{"formula": "Ge hopping along O-Si⁴⁺-O at a Si(001)/SiO2 interface, model A (around 4: Si-O-Si 126° and 162°) at -5.0% strain", "xc": "HSE06 (CP2K, on a learned potential's structure)", "ΔE_f referenced to the same atom in the Si crystal [eV]": 4.09, "reaction energy ΔE for the diffusion step [eV]": 0.429}
{"formula": "N hopping along O-Si⁴⁺-O in amorphous SiO2, model A (around 79: Si-O-Si 137° and 138°)", "xc": "HSE06 (CP2K, on a learned potential's structure)", "ΔE_f referenced to the same atom in the Si crystal [eV]": 3.00, "reaction energy ΔE for the diffusion step [eV]": -0.125}
{"formula": "antimony jump along the Si²⁺–O–Si⁴⁺ bridge at a rough interface between Si(001) and SiO2 (across 27, Si–O–Si angle of 160°)", "xc": "HSE06 (CP2K, on relaxed structures, mesh: 1)", "ΔE_f referenced to the same atom in the Si crystal [eV]": 2.71, "migration barrier height ΔE_m [eV]": 0.227}
{"formula": "lithium diffusion via the Si²⁺–O–Si⁴⁺ bridge (across site 15, ∠Si–O–Si = 142°) in Si(001)/SiO2 interface model A", "xc": "PET-MAD (a learned potential)", "ΔE_f referenced to the same atom in the Si crystal [eV]": -0.0677, "migration barrier height ΔE_m [eV]": 0}
{"formula": "O–Si(IV)–O hop of sulfur around site 139 (∠Si–O–Si = 165° and 139°) in model C of amorphous SiO2", "xc": "PET-MAD (a learned potential)", "ΔE_f referenced to the same atom in the Si crystal [eV]": 2.54, "reaction energy ΔE for the diffusion step [eV]": 0.126}
{"formula": "Be migration via O-Si⁴⁺-O in amorphous SiO2 (model E, around site 50, Si-O-Si angles 125° and 131°)", "xc": "HSE06 (VASP, on a learned potential's structure)", "ΔE_f referenced to the same atom in the Si crystal [eV]": -0.115, "migration barrier height ΔE_m [eV]": 2.32}
{"formula": "Si hopping along O-Si⁴⁺-O at a Si(001)/SiO2 interface, model A (around 31: Si-O-Si 161° and 148°) at +6.0% strain", "xc": "PET-MAD (a learned potential)", "ΔE_f referenced to the same atom in the Si crystal [eV]": 3.61, "reaction energy ΔE for the diffusion step [eV]": -0.589}
{"formula": "Pb hopping along Si⁰-Si³⁺-O at a Si(001)/SiO2 interface, model A (entry 37: Si-Si 2.33 Å, Si-O-Si 143°)", "xc": "PET-MAD (a learned potential)", "ΔE_f referenced to the same atom in the Si crystal [eV]": 3.06, "reaction energy ΔE for the diffusion step [eV]": 1.25}
{"formula": "cesium moving from the NH-substituted O site past Si⁴⁺ to O in non-crystalline SiO2 (model A, Si–O–Si angles of 154° and 141° around site 116)", "xc": "HSE06", "ΔE_f referenced to the same atom in the Si crystal [eV]": -5.14, "reaction energy ΔE for the diffusion step [eV]": 1.34, "migration barrier height ΔE_m [eV]": 2.75}
{"formula": "O hopping along Si³⁺-S(for O)-Ge(for Si⁴⁺) at a Si(001)/SiO2 interface, model A (across 2: Si-O-Si 124°)", "xc": "HSE06", "ΔE_f referenced to the same atom in the Si crystal [eV]": 1.78, "migration barrier height ΔE_m [eV]": 1.38}
{"formula": "Si(110)/SiO2 interfacial P migration (path Si⁰-Si³⁺-O, model C, entry no. 40, r(Si-Si) = 2.34 Å, θ(Si-O-Si) = 140°)", "xc": "HSE06 (CP2K, on a learned potential's structure)", "ΔE_f referenced to the same atom in the Si crystal [eV]": 2.45, "reaction energy ΔE for the diffusion step [eV]": 0.901}
{"formula": "Rb jump along Si(0)-Si(2+)-O in model A of the SiO2/Si(001) interface (entry 12, with Si-Si bond length 2.33 Å and Si-O-Si bond angle 138°)", "xc": "PET-MAD (a learned potential)", "ΔE_f referenced to the same atom in the Si crystal [eV]": -4.45, "migration barrier height ΔE_m [eV]": 0.0205}
{"formula": "B hopping along Si⁰-C(for Si³⁺)-O at a rough Si(001)/SiO2 interface (entry 19: Si-Si 2.35 Å, Si-O-Si 140°)", "xc": "PET-MAD (a learned potential)", "ΔE_f referenced to the same atom in the Si crystal [eV]": 1.96, "migration barrier height ΔE_m [eV]": 0.117}
{"formula": "As migration along the Si⁰–Si²⁺–O path at a rough Si(001)/SiO2 interface (entry 27, Si–Si bond length 2.45 Å, Si–O–Si bond angle 142°)", "xc": "PET-MAD (a learned potential)", "ΔE_f referenced to the same atom in the Si crystal [eV]": 1.27, "reaction energy ΔE for the diffusion step [eV]": 1.14}
{"formula": "Ge jump along Si⁰→Ge→CH2 (Si³⁺ replaced by Ge, O by CH2) in SiO2/Si(110) interface structure G (entry no. 7, r(Si–Si) = 2.42 Å, θ(Si–O–Si) = 128°) strained by +4.0%", "xc": "HSE06 (CP2K, on a learned potential's structure)", "ΔE_f referenced to the same atom in the Si crystal [eV]": 1.87, "reaction energy ΔE for the diffusion step [eV]": -0.00371}
{"formula": "boron hopping along O-Si⁴⁺-O at the +6.0%-strained Si(111)/SiO2 interface (model A, around site 6, Si-O-Si bond angles of 130° and 120°)", "xc": "PET-MAD (a learned potential)", "ΔE_f referenced to the same atom in the Si crystal [eV]": 2.14, "reaction energy ΔE for the diffusion step [eV]": 0.267}
{"formula": "C diffusion via Sn(Si⁰ site)→Si³⁺→O in Si(110)/SiO2 interface model G (entry 7, d(Si–Si) = 2.42 Å, ∠Si–O–Si = 128°) at a strain of -2.0%", "xc": "HSE06", "ΔE_f referenced to the same atom in the Si crystal [eV]": 1.83, "reaction energy ΔE for the diffusion step [eV]": 1.77}
{"formula": "gallium hopping along O-Si⁴⁺-O at the -1.2%-strained Si(110)/SiO2 interface (model A, around site 17, Si-O-Si bond angles of 135° and 117°)", "xc": "PET-MAD (a learned potential)", "ΔE_f referenced to the same atom in the Si crystal [eV]": 3.91, "reaction energy ΔE for the diffusion step [eV]": 0.772}
{"formula": "Si hopping along Si⁰-Ge(for Si³⁺)-NH(for O) at a Si(001)/SiO2 interface, model A (entry 1: Si-Si 2.39 Å, Si-O-Si 118°)", "xc": "PET-MAD (a learned potential)", "ΔE_f referenced to the same atom in the Si crystal [eV]": 3.63, "reaction energy ΔE for the diffusion step [eV]": -2.63}
{"formula": "Bi hopping along Si¹⁺-O-Si²⁺ at a thick rough Si(001)/SiO2 interface, model C (across 14: Si-O-Si 136°) at -1.4% strain", "xc": "PET-MAD (a learned potential)", "ΔE_f referenced to the same atom in the Si crystal [eV]": 1.73, "migration barrier height ΔE_m [eV]": 0.699}
{"formula": "carbon jump along Si(IV)-O-Si(IV) linkage 42 (Si-O-Si bond angle of 155°) in model C of amorphous SiO2", "xc": "HSE06 (VASP, on a learned potential's structure)", "ΔE_f referenced to the same atom in the Si crystal [eV]": 4.48, "migration barrier height ΔE_m [eV]": 0.658}
{"formula": "Si hopping along Si⁰-C(for Si³⁺)-O at a Si(110)/SiO2 interface, model G (entry 7: Si-Si 2.42 Å, Si-O-Si 128°) at -9.0% strain", "xc": "PET-MAD (a learned potential)", "ΔE_f referenced to the same atom in the Si crystal [eV]": 2.84, "reaction energy ΔE for the diffusion step [eV]": -1.56}
{"formula": "carbon atom moving along the S–Si⁴⁺–O linkage, with sulfur in place of one oxygen atom, at the -6.0% strained interface between Si(001) and SiO2 (around site 13 of model B, Si–O–Si bond angles of 138° and 131°)", "xc": "PET-MAD (a learned potential)", "ΔE_f referenced to the same atom in the Si crystal [eV]": 3.83, "reaction energy ΔE for the diffusion step [eV]": 1.28}
{"formula": "O–Si⁴⁺–O hop of Ba around site 5 (∠Si–O–Si = 119° and 156°) in model A of a-SiO2", "xc": "PET-MAD (a learned potential)", "ΔE_f referenced to the same atom in the Si crystal [eV]": -3.92, "reaction energy ΔE for the diffusion step [eV]": -3.11}
{"formula": "Si(110)–SiO2 interface model C with C migrating via Si³⁺–O–Ge_Si (substitutional Ge at the Si⁴⁺ position, crossing no. 13, θ(Si–O–Si) = 136°, ε = -4.0%)", "xc": "PET-MAD (a learned potential)", "ΔE_f referenced to the same atom in the Si crystal [eV]": 1.66, "reaction energy ΔE for the diffusion step [eV]": 1.40}
{"formula": "O hopping along Si³⁺-Si³⁺-NH(for O) at a Si(001)/SiO2 interface, model B (entry 50: Si-Si 2.26 Å, Si-O-Si 151°) at +2.0% strain", "xc": "PET-MAD (a learned potential)", "ΔE_f referenced to the same atom in the Si crystal [eV]": -2.00, "reaction energy ΔE for the diffusion step [eV]": 4.60}
{"formula": "As hopping along Si³⁺-O-Ge(for Si³⁺) at a Si(001)/SiO2 interface, model B (across 6: Si-O-Si 137°)", "xc": "HSE06", "ΔE_f referenced to the same atom in the Si crystal [eV]": 4.18, "reaction energy ΔE for the diffusion step [eV]": -0.526}
{"formula": "Zn hopping along O-Si⁴⁺-O in amorphous SiO2, model A (around 80: Si-O-Si 138° and 171°)", "xc": "PET-MAD (a learned potential)", "ΔE_f referenced to the same atom in the Si crystal [eV]": 1.85, "reaction energy ΔE for the diffusion step [eV]": 0.538}
{"formula": "one sulfur atom moving along the Ge-Si¹⁺-O linkage (Si⁰ replaced by Ge) at the interface between Si(110) and SiO2 (model C, entry 45, 2.39 Å Si-Si bond, 141° Si-O-Si angle)", "xc": "HSE06", "ΔE_f referenced to the same atom in the Si crystal [eV]": -0.583, "reaction energy ΔE for the diffusion step [eV]": 1.34, "migration barrier height ΔE_m [eV]": 1.72}
{"formula": "C hopping along Se(for O)-Si⁴⁺-O at a Si(001)/SiO2 interface, model B (around 13: Si-O-Si 138° and 131°) at -6.0% strain", "xc": "r2SCAN (CP2K, on a learned potential's structure, spin orbit: False)", "ΔE_f referenced to the same atom in the Si crystal [eV]": 3.88, "reaction energy ΔE for the diffusion step [eV]": 1.12}
{"formula": "interfacial O-Si⁴⁺-O hop of Tl in Si(001)/SiO2 (rough interface, site 19, θ(Si-O-Si) = 142°, 132°)", "xc": "PET-MAD (a learned potential)", "ΔE_f referenced to the same atom in the Si crystal [eV]": -2.19, "migration barrier height ΔE_m [eV]": 5.70}
{"formula": "O hopping along O-Si⁴⁺-O in amorphous SiO2, model C (around 60: Si-O-Si 131° and 129°)", "xc": "HSE06 (VASP, on a learned potential's structure)", "ΔE_f referenced to the same atom in the Si crystal [eV]": 4.35, "migration barrier height ΔE_m [eV]": 2.96}